{"formula": "MgSe", "sg": "R3m, no. 160", "xc": "r²SCAN", "remark": "without LO-TO splitting", "highest zone-center phonon frequency [cm⁻¹]": 318}
{"formula": "EuSb2O4I", "sg": "P4/mmm", "xc": "r²SCAN", "remark": "without LO-TO splitting", "highest zone-center phonon frequency [cm⁻¹]": 475}
{"formula": "ScGa4AlAs6", "sg": "P3m1, no. 156", "xc": "r²SCAN", "remark": "without LO-TO splitting", "highest zone-center phonon frequency [cm⁻¹]": 369}
{"formula": "Ba2IrO4", "sg": "I4/mmm", "xc": "r²SCAN", "remark": "without LO-TO splitting", "highest zone-center phonon frequency [cm⁻¹]": 551}